first intermediate in the aqueous cleavage of the Si-O bond of Si(OH)3-OSiH3 (a cluster model of SiO2) by water (helped by HF), 3 further explicit waters, etchant at 1 mol/L, associative path; at this point: adduct | ωB97M-V/SMD//B3LYP-D4 | Si-O Wiberg bond order (bond to the leaving group): 0.63 | IAO net charge q(Si) of the central atom: 1.89 e | intrinsic atomic orbital (IAO) charge of the departing oxygen: -1.04 e
second transition state for Si–O bond cleavage in Si(OH)$_2$F-OSiH$_3$ (SiO$_2$ cluster model) by H$_2$SO$_4$ in aqueous solution, 3 further explicit waters, etchant at 1 mol/L, its parts already together, associative path; at this point: H transfer | ωB97M-V/SMD//B3LYP-D4 | Si-O Wiberg bond order (bond to the leaving group): 0.46 | IAO net charge q(Si) of the central atom: 1.93 e | intrinsic atomic orbital (IAO) charge of the departing oxygen: -0.93 e
the intermediate in the aqueous cleavage of the Si-O bond of SiF2-O in the ring SiF2O(SiH2O)3 (a cluster model of SiO2) by OH⁻, 3 further explicit waters, etchant at 1 mol/L, associative path; at this point: adduct | ωB97M-V/SMD//B3LYP-D4 | Si-O Wiberg bond order (bond to the leaving group): 0.66 | IAO net charge q(Si) of the central atom: 1.94 e | intrinsic atomic orbital (IAO) charge of the departing oxygen: -1.02 e
third transition state in the aqueous cleavage of the Si-O bond of Si(OH)3-OSiF3 (a cluster model of SiO2) by water (helped by H3PO4), 3 further explicit waters, etchant at 1 mol/L, associative path; at this point: Si-O breaks and H transfer | ωB97M-V/SMD//B3LYP-D4 | Si-O Wiberg bond order (bond to the leaving group): 0.22 | IAO net charge q(Si) of the central atom: 1.90 e | intrinsic atomic orbital (IAO) charge of the departing oxygen: -1.02 e
first activated complex in the rupture of the Si–O linkage of Si(OSiH$_3$)$_2$(OH)-OSiH$_3$ (cluster representing SiO$_2$) by H2O with the participation of H$_3$PO$_4$ in the aqueous phase, 3 further explicit waters, etchant at 1 mol/L, associative path; at this point: Si-O forms | ωB97M-V/SMD//B3LYP-D4 | Si-O Wiberg bond order (bond to the leaving group): 0.72 | IAO net charge q(Si) of the central atom: 1.89 e | intrinsic atomic orbital (IAO) charge of the departing oxygen: -1.01 e | Wiberg bond order of the Si–O bond being formed: 0.23
first transition state for cleavage of the Si–O bond in the SiO$_2$ cluster model Si(OSiH$_3$)$_2$(OH)-OSiH$_3$ by H$_2$PO$_4$⁻ in aqueous solution, 3 further explicit waters, etchant at 1 mol/L, associative path; at this point: Si-O forms | ωB97M-V/SMD//B3LYP-D4 | Si-O Wiberg bond order (bond to the leaving group): 0.69 | IAO net charge q(Si) of the central atom: 1.87 e | intrinsic atomic orbital (IAO) charge of the departing oxygen: -1.01 e | Wiberg bond order of the Si–O bond being formed: 0.26
the second transition state in the aqueous cleavage of the Si-O bond of Si(OH)3-OAl(OH)2(H2O) (a cluster model of a silicate of Al) by HF2⁻, 3 further explicit waters, etchant at 1 mol/L, associative path; at this point: 3 H transfers | ωB97M-V/SMD//B3LYP-D4 | Si-O Wiberg bond order (bond to the leaving group): 0.56 | IAO net charge q(Si) of the central atom: 1.90 e | intrinsic atomic orbital (IAO) charge of the departing oxygen: -1.05 e
intermediate in the aqueous cleavage of the Si-O bond of Si(CH3)3-OSiH3 (a cluster model of a low-k organosilicate) by acetic acid, 3 further explicit waters, etchant at 1 mol/L, associative path; at this point: adduct | ωB97M-V/SMD//B3LYP-D4 | Si-O Wiberg bond order (bond to the leaving group): 0.42 | IAO net charge q(Si) of the central atom: 1.48 e | intrinsic atomic orbital (IAO) charge of the departing oxygen: -0.98 e
second intermediate in the aqueous cleavage of the Si-O bond of SiF3-OSi(NH2)3 (a cluster model of silicon oxynitride) by F⁻, 3 further explicit waters, etchant at 1 mol/L, associative path; at this point: adduct | ωB97M-V/SMD//B3LYP-D4 | Si-O Wiberg bond order (bond to the leaving group): 0.58 | IAO net charge q(Si) of the central atom: 1.97 e | intrinsic atomic orbital (IAO) charge of the departing oxygen: -1.04 e
the first intermediate in the aqueous cleavage of the Si-O bond of Si(OH)3-OSi(OH)3 (a cluster model of SiO2) by water (helped by H3PO4), 3 further explicit waters, etchant at 1 mol/L, associative path; at this point: adduct | ωB97M-V/SMD//B3LYP-D4 | Si-O Wiberg bond order (bond to the leaving group): 0.68 | IAO net charge q(Si) of the central atom: 1.90 e | intrinsic atomic orbital (IAO) charge of the departing oxygen: -1.02 e
intermediate in the aqueous cleavage of the Si-O bond of Si(OSiH3)(OH)2-OSiH3 (a cluster model of SiO2) by OH⁻ with N(CH3)4⁺, 3 further explicit waters, etchant at 1 mol/L, its parts already together, associative path; at this point: adduct | ωB97M-V/SMD//B3LYP-D4 | Si-O Wiberg bond order (bond to the leaving group): 0.51 | IAO net charge q(Si) of the central atom: 1.84 e | intrinsic atomic orbital (IAO) charge of the departing oxygen: -1.02 e
first transition state in the aqueous cleavage of the Si-O bond of Si(CH3)2(OH)-OSiH3 (a cluster model of a low-k organosilicate) by F⁻, 3 further explicit waters, etchant at 1 mol/L, associative path; at this point: Si-F forms | ωB97M-V/SMD//B3LYP-D4 | Si-O Wiberg bond order (bond to the leaving group): 0.60 | IAO net charge q(Si) of the central atom: 1.69 e | intrinsic atomic orbital (IAO) charge of the departing oxygen: -1.04 e | Wiberg bond order of the Si–F bond being formed: 0.22